Computed values

BaRh3Cd2 (P6/mmm) | r²SCAN | mass per unit volume: 9.057 g/cm^3 | avg. NN distance r_NN: 2.819 angstrom | cell length a: 5.736 angstrom | unit-cell edge length c: 4.317 angstrom | average distance from the Cd site to its 6 nearest neighbors: 2.721 angstrom
Zn2Y (Fd-3m) | GGA-PBEsol | mass per unit volume: 6.640 g/cm^3 | avg. NN distance r_NN: 2.843 angstrom | cell length a: 7.603 angstrom | average distance from the Y site to its 16 nearest neighbors: 3.187 angstrom
Fe2S3N (Cc) | r²SCAN | mass per unit volume: 5.181 g/cm^3 | avg. NN distance r_NN: 1.973 angstrom | cell length a: 6.324 angstrom | b: 10.47 angstrom | unit-cell edge length c: 5.314 angstrom | lattice parameter β (conventional cell): 126.1 degrees
HfZr2SiC4 (P3m1) | r²SCAN | mass per unit volume: 6.143 g/cm^3 | avg. NN distance r_NN: 2.060 angstrom | cell length a: 3.514 angstrom | unit-cell edge length c: 11.04 angstrom | average distance from the Zr site to its 4 nearest neighbors: 2.174 angstrom
Sn3Ti3C4Ge2 (P3m1), at 1 GPa | r²SCAN | mass per unit volume: 5.562 g/cm^3 | avg. NN distance r_NN: 2.173 angstrom | avg. 1NN shell distance (Ti site): 2.058 angstrom
Ba2HfSnS6 (Pmn21) | r²SCAN | mass per unit volume: 4.915 g/cm^3 | avg. NN distance r_NN: 2.647 angstrom | cell length a: 6.987 angstrom | b: 6.306 angstrom | unit-cell edge length c: 11.72 angstrom | average distance from the Hf site to its 6 nearest neighbors: 2.552 angstrom
EuCo2Sb2 (I4/mmm) | GGA-PBEsol | mass per unit volume: 8.740 g/cm^3 | avg. NN distance r_NN: 2.633 angstrom | cell length a: 4.241 angstrom | unit-cell edge length c: 10.84 angstrom | average distance from the Co site to its 4 nearest neighbors: 2.457 angstrom
Fe2Au6Ni (C2/m) | GGA-PBEsol | mass per unit volume: 16.37 g/cm^3 | avg. NN distance r_NN: 2.688 angstrom | cell length a: 8.788 angstrom | b: 3.893 angstrom | unit-cell edge length c: 8.423 angstrom | lattice parameter β (conventional cell): 107.8 degrees
MoZrCN (P4mm) | r²SCAN | mass per unit volume: 7.701 g/cm^3 | avg. NN distance r_NN: 2.175 angstrom | cell length a: 3.184 angstrom | unit-cell edge length c: 9.071 angstrom | average distance from the Mo site to its 6 nearest neighbors: 2.255 angstrom
Ni2O3 (Ia-3) | r²SCAN | mass per unit volume: 5.950 g/cm^3 | avg. NN distance r_NN: 1.864 angstrom | cell length a: 9.039 angstrom | average distance from the Ni site to its 6 nearest neighbors: 1.947 angstrom [experimental value: Ni2O3 (phase not stated): density = 4.83 g/cm³]
MoOF4 (C2/c) | r²SCAN+rVV10 | mass per unit volume: 3.734 g/cm^3 | avg. NN distance r_NN: 1.791 angstrom | cell length a: 18.19 angstrom | b: 5.568 angstrom | unit-cell edge length c: 14.42 angstrom | lattice parameter β (conventional cell): 113.7 degrees
NbCl5 (P63/mmc) | HSE06+D3 | mass per unit volume: 2.299 g/cm^3 | avg. NN distance r_NN: 2.273 angstrom | average distance from the Nb site to its 5 nearest neighbors: 2.277 angstrom [experimental value: NbCl5 (monoclinic, C2/m): density = 2.75 g/cm³]